Calculated properties

When Fe adsorbed on free-standing single-layer 2H-MoS2 is calculated with HSE06 (remark: such sites, shapes and spins missed their lab check), the h_Fe above the outer atomic plane (q = +1) is 1.39 Å, the QB(Fe) at q = +1 is 0.79 e, the N_↑ − N_↓ (q = 0) is 4 Bohr magnetons, the nearest-neighbor Fe–S distance in charge state 0 is 2.32 Å, the h_Fe above the outer atomic plane (q = 0) is 1.43 Å and the QB(Fe) at q = 0 is 0.65 e.